First-principles data

Task: estimate the HSE result for barium calcium telluride (Ba₄CaTe₅) (space group R3̄m).
Answer: calculated E_g 2.25 eV

Q: What does HSE give for potassium sodium silver carbide (K₂NaAg₃C₆) (space group C2/m)?
A: The calculated E_g is 3.10 eV.